Computed values

platinic oxide (Fd-3m, No. 227) by r²SCAN => D_calc 9.02 g/cm³, cohesive energy 4.34 eV atom⁻¹; vs experiment: PtO2 (P-3m1): density = 10.2 g/cm³
Os2AlSi2 (I4/mmm) by vdW-DF-cx => D_calc 11.53 g/cm³, energy above the convex hull of competing phases 100 meV atom⁻¹, electronic DOS g(E_F) 0.64 per eV per atom
Mg2Cu3Zn (R-3m) by r²SCAN => D_calc 5.86 g/cm³, energy above the convex hull of competing phases -6 meV atom⁻¹, cohesive energy 2.94 eV atom⁻¹, electronic DOS g(E_F) 0.36 per eV per atom
K2Ti4O9 (P21/m) by r2SCAN+U => D_calc 3.27 g/cm³, energy above the convex hull of competing phases 5 meV atom⁻¹